First-principles data

Formula, Space group, Case, Functional, Remark, Result
mullite-type BiMn2O5, -, -, r²SCAN+U, -, enthalpy of formation -1.81 eV per atom
RbOH·H2O, "Cmc2_1, orthorhombic", -, r2SCAN, -, upper bound on the polarization switching barrier 125 meV atom⁻¹; polar double-well depth (upper bound) 125 meV atom⁻¹; upper limit on the intrinsic ferroelectric switching field E_sw 132 MV/cm; energy of the nonpolar reference structure relative to the polar phase 125 meV atom⁻¹
ZnSiO3 (zinc metasilicate), "Ibam, orthorhombic", -, r2SCAN, without LO-TO splitting, highest-frequency Γ mode without LO–TO splitting 1091 1/cm
Ca2GeSiN4, "I-4, tetragonal", mobile holes (h⁺), r²SCAN + spin-orbit coupling, -, maximum PF/τ at 300 K 34 ×10¹⁰ W/(m K² s); maximum PF/τ at 600 K 48 ×10¹⁰ W/(m K² s); maximum PF/τ at 900 K 48 ×10¹⁰ W/(m K² s)
Ba2ZnBiAs, "P2_1/m, monoclinic", CB electrons, r²SCAN + spin-orbit coupling, "The undoped crystal's own electrons and holes change the coefficient by 10 μV/K or more up to 10¹⁹ per cm³ at 600 K and up to 10²⁰ at 900 K, and the second set's often at heavier doping and lower temperature too. Those values, of which some even have their sign reversed, hang on the gap, and on giving electrons and holes the same relaxation time. r2SCAN usually makes a gap too narrow. HSE06 gives these bands a gap of 0.57 eV", Seebeck coefficient at 600 K and a carrier concentration of 1e+18 cm⁻³ -41 uV/K; Seebeck coefficient at 600 K and a carrier concentration of 1e+19 cm⁻³ -425 uV/K; Seebeck coefficient at 600 K and a carrier concentration of 1e+20 cm⁻³ -266 uV/K; Seebeck coefficient at 600 K and a carrier concentration of 1e+21 cm⁻³ -99 uV/K
TeSe2, "C2/m, monoclinic", -, r²SCAN+rVV10, has imaginary modes; without LO-TO splitting, highest-frequency Γ mode without LO–TO splitting 254 1/cm
Zn4Si2O7(OH)2·H2O, Imm2, holes, r²SCAN + spin-orbit coupling, -, Seebeck coefficient at 300 K and a carrier concentration of 1e+18 cm⁻³ 738 uV/K; Seebeck coefficient at 300 K and a carrier concentration of 1e+19 cm⁻³ 539 uV/K; Seebeck coefficient at 300 K and a carrier concentration of 1e+20 cm⁻³ 343 uV/K; Seebeck coefficient at 300 K and a carrier concentration of 1e+21 cm⁻³ 157 uV/K
pseudowollastonite-type BaGeO3, C2/c, -, r2SCAN, -, enthalpy of formation -2.50 eV per atom
SrMgBiF, "P4/nmm, tetragonal", mobile holes (h⁺), HSE06 + spin-orbit coupling, -, maximum PF/τ at 300 K 12 ×10¹⁰ W/(m K² s); maximum PF/τ at 600 K 29 ×10¹⁰ W/(m K² s); maximum PF/τ at 900 K 45 ×10¹⁰ W/(m K² s)
RbScHBP2O9, P-1, -, r2SCAN, -, Rb phonon band center 88 1/cm; Sc phonon band center 290 1/cm; H phonon band center 1666 1/cm; B phonon band center 843 1/cm; P phonon band center 653 1/cm; O phonon band center 529 1/cm
MgV4O9, "P4/n, tetragonal", -, r²SCAN+U, -, percentage change in lattice constant a for a volume change of 1% 0.21; percentage change in lattice constant c for a volume change of 1% 0.59
RbAu(SO4)2, "P-1, triclinic", -, r2SCAN, -, enthalpy of formation -1.33 eV per atom